compound & symmetry & system & theory & remark & result \\
\hline
RuAl & Pm-3m, no. 221 & brittle cleavage parallel to the (211) crystallographic plane, interlayer spacing 1.22 Å at the cut, mixed Ru/Al termination on both faces & r²SCAN & r2SCAN probably overstates the clean faces' magnetism & energy per unit area to pull the two half-crystals rigidly apart by 0.15 Å 0.152 J/m^2; energy per unit area to pull the two half-crystals rigidly apart by 0.3 Å 0.517 J/m^2; energy per unit area to pull the two half-crystals rigidly apart by 0.45 Å 0.994 J/m^2; energy per unit area to pull the two half-crystals rigidly apart by 0.6 Å 1.515 J/m^2; energy per unit area to pull the two half-crystals rigidly apart by 0.8 Å 2.206 J/m^2; energy per unit area to pull the two half-crystals rigidly apart by 1.05 Å 2.991 J/m^2 \\
Co & P6_3/mmc, no. 194 & brittle cleavage parallel to the (0001) crystallographic plane, cut across the 1.98 Å interlayer gap & PBEsol & - & energy per unit area to pull the two half-crystals rigidly apart by 0.15 Å 0.180 J/m^2; energy per unit area to pull the two half-crystals rigidly apart by 0.3 Å 0.588 J/m^2; energy per unit area to pull the two half-crystals rigidly apart by 0.45 Å 1.100 J/m^2; energy per unit area to pull the two half-crystals rigidly apart by 0.54 Å 1.427 J/m^2; energy per unit area to pull the two half-crystals rigidly apart by 0.6 Å 1.645 J/m^2; energy per unit area to pull the two half-crystals rigidly apart by 0.8 Å 2.342 J/m^2 \\
Cu & Fm-3m & cleavage on the (110) plane, cut between atomic planes 1.26 Å apart & r²SCAN & - & energy per unit area to pull the two half-crystals rigidly apart by 0.15 Å 0.104 J/m^2; energy per unit area to pull the two half-crystals rigidly apart by 0.3 Å 0.349 J/m^2; energy per unit area to pull the two half-crystals rigidly apart by 0.45 Å 0.661 J/m^2; energy per unit area to pull the two half-crystals rigidly apart by 0.56 Å 0.906 J/m^2; energy per unit area to pull the two half-crystals rigidly apart by 0.6 Å 0.997 J/m^2; energy per unit area to pull the two half-crystals rigidly apart by 0.8 Å 1.440 J/m^2 \\
Si & Fd-3m, no. 227 & brittle cleavage parallel to the (211) crystallographic plane, cleaved through an atomic plane, its atoms divided between the two surfaces & r²SCAN & this cut was chosen for its relaxed work, and a flat one may break fewer bonds & energy per unit area to pull the two half-crystals rigidly apart by 0.15 Å 0.105 J/m^2; energy per unit area to pull the two half-crystals rigidly apart by 0.3 Å 0.358 J/m^2; energy per unit area to pull the two half-crystals rigidly apart by 0.45 Å 0.691 J/m^2; energy per unit area to pull the two half-crystals rigidly apart by 0.6 Å 1.063 J/m^2; energy per unit area to pull the two half-crystals rigidly apart by 0.69 Å 1.293 J/m^2; energy per unit area to pull the two half-crystals rigidly apart by 0.8 Å 1.574 J/m^2 \\
C & Fd-3m, no. 227 & brittle cleavage parallel to the (100) crystallographic plane, cut across the 0.89 Å interlayer gap & r²SCAN & - & energy per unit area to pull the two half-crystals rigidly apart by 0.15 Å 0.863 J/m^2; energy per unit area to pull the two half-crystals rigidly apart by 0.3 Å 3.055 J/m^2; energy per unit area to pull the two half-crystals rigidly apart by 0.45 Å 6.024 J/m^2; energy per unit area to pull the two half-crystals rigidly apart by 0.56 Å 8.431 J/m^2; energy per unit area to pull the two half-crystals rigidly apart by 0.6 Å 9.323 J/m^2; energy per unit area to pull the two half-crystals rigidly apart by 0.8 Å 12.849 J/m^2 \\
CoSi2 & Fm-3m & cleavage on the (311) plane, fluorite-type structure, cut between atomic planes 0.40 Å apart, with Co outermost on one side and Si on the other & r²SCAN & may be of another magnetic state; r2SCAN probably overstates the clean faces' magnetism & energy per unit area to pull the two half-crystals rigidly apart by 0.15 Å 0.146 J/m^2; energy per unit area to pull the two half-crystals rigidly apart by 0.3 Å 0.495 J/m^2; energy per unit area to pull the two half-crystals rigidly apart by 0.45 Å 0.941 J/m^2; energy per unit area to pull the two half-crystals rigidly apart by 0.51 Å 1.129 J/m^2; energy per unit area to pull the two half-crystals rigidly apart by 0.6 Å 1.411 J/m^2; energy per unit area to pull the two half-crystals rigidly apart by 0.8 Å 2.008 J/m^2 \\
Fe & Im-3m, no. 229 & cleavage along a (110) plane doped with Cu at Fe sites, copper sheet concentration 4.55/nm², equivalent to 1 in every 4 primitive planar cells, neutral supercell, split at an interlayer distance of 1.97 Å & PBEsol & - & energy per unit area to pull the two half-crystals rigidly apart by 2.2 Å 4.923 J/m^2; unrelaxed cleavage energy at full separation 5.396 J/m^2 \\
Pt2Si & I4/mmm & cleavage on the (100) plane, cut between atomic planes 1.97 Å apart, with Pt and Si outermost on both sides & r²SCAN & - & energy per unit area to pull the two half-crystals rigidly apart by 1.4 Å 2.846 J/m^2; energy per unit area to pull the two half-crystals rigidly apart by 1.9 Å 3.228 J/m^2; energy per unit area to pull the two half-crystals rigidly apart by 2.6 Å 3.460 J/m^2; energy per unit area to pull the two half-crystals rigidly apart by 3.6 Å 3.565 J/m^2; unrelaxed cleavage energy at full separation 3.596 J/m^2 \\